Calculated properties

r2SCAN+rVV10 predicts that the Ag_Mn defect (7-fold site) in manganese(II) selenide (Pmm2, no. 25) (1 in 12) (remark: doubtful: it includes the strain energy of another functional's geometry) has a substitution energy of 1.57 eV. GGA-PBEsol predicts that Al substituting for Ga (5-fold site) in PuGa6 (P4/nbm) (1 in 24) (remark: not the ground state) has a substitution energy of 0.26 eV. OFR2 predicts that the Rh_Ni defect in trinickel silicide (Pm-3m, no. 221) (1 in 24) (remark: doubtful: it includes the strain energy of another functional's geometry) has a substitution energy of 0.29 eV. PET-MAD-S 1.6 (machine-learned potential) gives the Sb_Mg defect (11-fold site) in Mg9Si5 (P6_3/m, no. 176) (1 in 18) a substitution energy of 1.43 eV. r²SCAN gives the As_Sb defect in A15 V3Sb (1 in 8) a substitution energy of -0.83 eV. HSE06+D3(BJ) predicts that the Sb_Se defect (next to 1 Mo and 2 Nb) in NbMo3S6Se2 (Pm, no. 6) (1 in 4) has a substitution energy of 1.72 eV. LDA predicts that the Pb_Sn defect in hexagonal Ti3Sn (1 in 6) (remark: doubtful: it includes the strain energy of another functional's geometry) has a substitution energy of 0.91 eV. GGA-PBEsol gives the Co_Mn defect in AlB2-type manganese diboride (1 in 8) a substitution energy of 1.22 eV. r²SCAN gives the La_Sr defect in SrPt4P6 (C2/c, no. 15) (1 in 4) a substitution energy of -0.34 eV. rev-vdW-DF2 gives the As_S defect (site 1 of 5) in 15R-zinc sulphide (1 in 15) (remark: doubtful: it includes the strain energy of another functional's geometry) a substitution energy of 2.68 eV. r²SCAN gives the Cd_Fe defect in hexagonal Fe3Sn (1 in 18) a substitution energy of 1.21 eV. vdW-DF2 predicts that Nb substituting for Sc in ScCu5Sn2 (P4/mmm) (1 in 4) (remark: doubtful: it includes the strain energy of another functional's geometry) has a substitution energy of 1.57 eV. LAK gives Bi substituting for Se (site 2 of 2) in RbSe (P31m) (1 in 18) (remark: doubtful: it includes the strain energy of another functional's geometry) a substitution energy of 2.08 eV. HSE gives the Y_Pd defect in pyrite-type palladium diselenide (1 in 8) a substitution energy of -2.95 eV. PET-OMat-S (machine-learned potential) gives the Zr_Y defect in MgYRh (P31m, no. 157) (1 in 9) a substitution energy of 0.49 eV. mBEEF gives the Zn_Al defect (next to 1 As and 3 P) in Al6P5As (C222, no. 21) (1 in 24) (remark: doubtful: it includes the strain energy of another functional's geometry) a substitution energy of 2.03 eV. HSE predicts that the C_N defect (site 1 of 2) in ScHf5N6 (C2/m, no. 12) (1 in 18) (remark: doubtful) has a substitution energy of 1.04 eV. SevenNet-l3i5 (machine-learned potential) gives the N_O defect in Y2BiO2 (I4/mmm, no. 139) (1 in 10) a substitution energy of 3.85 eV. BEEF-vdW gives the As_Bi defect in Bi2OS2 (Ibam, no. 72) (1 in 12) (remark: doubtful: it includes the strain energy of another functional's geometry) a substitution energy of 0.48 eV. GGA-PBEsol gives the W_Ta defect in TaNbCo3Cu (Amm2, no. 38) (1 in 6) a substitution energy of 0.60 eV. PET-MAD-S 1.6 (machine-learned potential) gives Te substituting for Sb (site 2 of 2) in Ba3Sb2O (Pbam) (1 in 16) a substitution energy of -0.81 eV. GGA-PBEsol predicts that Ir substituting for Al in Ti3Al (P63/mmc) (1 in 6) has a substitution energy of 0.04 eV. r²SCAN gives the In_Cd defect (4-fold site) in NaCd4As3 (R-3m, no. 166) (1 in 16) a substitution energy of 0.33 eV. PET-MAD-S 1.6 (machine-learned potential) predicts that the Cd_Al defect in β-Mn-type Mo3Al2C (1 in 8) has a substitution energy of 1.44 eV.